Calculated properties

Task: estimate the r²SCAN+rVV10 result for a freestanding rutile-type GeO2 (P42/mnm) nanosheet with (001) faces and a thickness of 7 cation layers (bare) (remark: not checked against measurements).
Answer: surface excess stress parallel to the cell edge of length 4.40 Å (positive values indicate tension) 4.80 N/m, in-plane surface stress normal to the 4.40 Å lattice vector (positive = tensile) 4.81 N/m and shear surface stress along the 4.40 Å cell edge (absolute value) 6.79 N/m

Q: What does r²SCAN+rVV10 give for thiophene adsorbed on amorphous Al2O3 with 7.2 OH per nm² (coverage 0.90 per nm², intact) (remark: one small patch, and a learned potential made the glass; the surface is metastable, as it has a lower form; a bond of the surface opens)?
A: The q_ads (Bader, net) is 0.03 e and the adsorbate-induced shift of the vacuum level is 0.00 eV.

Q: What does r²SCAN ΔSCF on r²SCAN+rVV10 geometries give for a Hf atom (in C8H25HfN4; bonded to 4 N, and to O of the surface) of reacted Hf(NMe2)4 (turned into C8H25HfN4 (with H from the slab, on O)) on OH-terminated 4H-SiC(0001) (one OH per surface Si atom) (coverage 1.02 per nm²) (remark: not checked against measurements; an idealized termination; other products may be lower; less sure for a transition metal in a compound)?
A: The Hf 4f7/2 chemical shift ΔEB relative to Hf with 4 N nearest neighbours in Hf(NMe2)4 vapour is 0.63 eV, the initial-state part of the Hf 4f7/2 shift (relative to Hf bonded to 4 N in gaseous Hf(NMe2)4) is 1.66 eV and the final-state (screening) part of the Hf 4f7/2 shift (relative to Hf bonded to 4 N in gaseous Hf(NMe2)4) is -1.03 eV.

Task: estimate the ωB97X-D3(BJ) result for gaseous CoMe(CO)3 (name: tricarbonyl(methyl)cobalt) (remark: a ground state's spin is unsure).
Answer: Hirshfeld charge on Co 0.00 e, Hirshfeld (stockholder) charge of the coordinated methyl group -0.12 e, Hirshfeld q_min(CO ligand) 0.01 e and most positive Hirshfeld charge on a single CO ligand 0.05 e

Task: estimate the a collision-limit estimate on CCSD(T)//PBE0-D3(BJ) result for the gas-phase reaction TaF4(OiPr) → TaF4 + OiPr (remark: not checked against measurements).
Answer: log10 k∞ (s⁻¹), upper bound, 200 °C -32.9, log10 k∞ (s⁻¹), upper bound, 300 °C -23.8 and log10 k∞ (s⁻¹), upper bound, 400 °C -17.5

Task: estimate the HSE06 on r²SCAN geometries result for a Zn atom (bonded to 4 O; 3.78 Å from the defect) at an O vacancy holding one H (charge +1; as H on metal; the missing O was bonded to 2 In and 2 Zn; nearest metals Zn at 2.0 Å, In at 2.3 Å, Zn at 2.4 Å, In at 2.5 Å and Zn at 2.9 Å) in In-Ga-Zn oxide (amorphous, 5:1:6 metal atomic ratio) (remark: such values missed their lab check; a learned potential made the glass).
Answer: electric quadrupole interaction constant C_Q(⁶⁷Zn) -10.6 MHz

Q: What does ωB97X-D3(BJ) give for gaseous Ag(CNMe) (name: (methyl isocyanide)silver)?
A: The Hirshfeld charge on Ag is -0.10 e, the Hirshfeld charge on the methyl isocyanide ligand is 0.10 e, the Hirshfeld spin population ρ_spin(Ag) is 0.90 and the Hirshfeld spin population on the methyl isocyanide ligand is 0.10.

Q: What does r²SCAN+rVV10 give for perovskite-type SmScO3 (stress-free, space group Pnma) (remark: not checked against measurements)?
A: The effective coordination number of Sc is 6, the largest Sc displacement magnitude u_max from ideal positions is 0.00 angstrom and the largest O displacement magnitude u_max from ideal positions is 0.69 angstrom.

Q: What does B2GP-PLYP-D3(BJ)//ωB97X-D3(BJ) give for the gas-phase dissociative electron attachment e⁻ + BMeI2 → BI2⁻ + CH3 (remark: not checked against measurements)?
A: The 0 K thermochemical threshold energy is 2.55 eV.

Q: What does scalar-relativistic CCSD(T) give for a neutral Ge atom interacting with a neutral La atom in vacuum (lowest electronic state found, head-on collision, by centre-of-mass energy) (remark: not checked against measurements)?
A: The classical turning point at 1 eV is 2.007 angstrom, the classical turning point at 3 eV is 1.909 angstrom, the classical turning point at 100 eV is 1.178 angstrom, the classical turning point at 300 eV is 0.911 angstrom, the classical turning point at 1000 eV is 0.668 angstrom and the classical turning point at 3000 eV is 0.4721 angstrom.

Task: estimate the rev-vdW-DF2//r²SCAN+rVV10 result for the reaction Mo(PhEt)2 → Mo(PhEt)* + PhEt* (Mo(PhEt)2 = bis(ethylbenzene)molybdenum) at a full inhibitor layer of 3-hexyne (bound by hexyne → C6H9* + ½ H2; 2.8 per nm²), less one molecule per cell, on clean (100)-oriented TiN surface (1.78 nm² cell) (remark: not checked against measurements; a structure isn't fully relaxed; from a constrained structure, not a true saddle; the inhibitors move aside, over an unknown barrier).
Answer: transition-state energy referenced to the reactants at infinite separation 0.97 eV and ΔETS, inhibited minus uninhibited surface, each at its best site 0.76 eV

Task: estimate the DFT (r2SCAN) result for the point defect Mg_Si in α-quartz SiO2 (P3221) (charge -2, C2 symmetry).
Answer: interatomic distance d_Mg–O from the defect Mg, averaged over 4 adjacent O atoms 1.888 angstrom and total spin magnetic moment 0 Bohr magnetons